DFT results

Within r2SCAN+SOC, Sr4SeTe3 [Cmmm] (remark: doubtful: it includes the strain energy of another functional's geometry) is found to have an enthalpy of formation of -2.10 eV atom⁻¹. InBa2O3Cl [No. 129] was studied in PBEsol, where its enthalpy of formation equals -2.38 eV atom⁻¹. Within PBEsol, Ba4SeS3I4 [C2] is found to have an enthalpy of formation of -1.73 eV atom⁻¹. Within BEEF-vdW, ordered Mg0.75Cd0.25O [No. 187] is found to have an enthalpy of formation of -2.26 eV atom⁻¹. Zn3Au3Mg2 [No. 38] was studied in PET-MAD-S 1.6 (machine-learned potential), where its enthalpy of formation equals -0.31 eV atom⁻¹. Within rev-vdW-DF2, In2Al2P3As [Pmm2] (remark: doubtful: it includes the strain energy of another functional's geometry) is found to have an enthalpy of formation of -0.38 eV atom⁻¹. Within rev-vdW-DF2, RuSrGe3 [No. 107] (remark: doubtful: it includes the strain energy of another functional's geometry) is found to have an enthalpy of formation of -0.40 eV atom⁻¹. Within PBEsol, InBN2 [P-4m2] is found to have an enthalpy of formation of -0.11 eV atom⁻¹. Within r2SCAN, Hg5Mg3S5Te3 [No. 156] is found to have an enthalpy of formation of -0.63 eV atom⁻¹. CuCo3W2 [No. 166] was studied in SevenNet-l3i5 (machine-learned potential), where its enthalpy of formation equals 0.02 eV atom⁻¹. CaZnO2 [R-3m] was studied in SevenNet-l3i5 (machine-learned potential), where its enthalpy of formation equals -2.05 eV atom⁻¹. ordered In0.5Ga0.5S [No. 15] was studied in MACE-MPA-0 (machine-learned potential), where its enthalpy of formation equals -0.54 eV atom⁻¹. Within HSE06, ZnSn2PbSe2S2 [No. 8] is found to have an enthalpy of formation of -0.53 eV atom⁻¹. Mg2Zn2Se3Te [Pm] was studied in LDA, where its enthalpy of formation equals -0.83 eV atom⁻¹. Within r2SCAN, IrCu2Ti [No. 225] is found to have an enthalpy of formation of -0.17 eV atom⁻¹. Al3PtTi2 [No. 166] was studied in r2SCAN, where its enthalpy of formation equals -0.73 eV atom⁻¹.